r²SCAN+rVV10 run on Ti-alloyed polar Pca2₁ HfO2 with Ti on 9.38% of cation sites, cell relaxed to zero stress, single Hf29Ti3O64 SQS, all units switched together through Pbcm, oxygen penetrating the cation planes finished: mean anion displacement relative to the cations = 0.705 Å, effective charge per anion over the polarization reversal path = -2.04 e
r²SCAN + T-matrix and Boltzmann transport run on diamond cubic elemental silicon, substitutional Zr (Zr_Si), neutral, Zr relaxed off-center (remark: this method missed its lab check) finished: concentration of defects at which the phonon thermal conductivity at 300 K falls by 10% = 2.4e+18 cm^-3, concentration of defects at which the phonon thermal conductivity at 300 K falls by 50% = 4.7e+19 cm^-3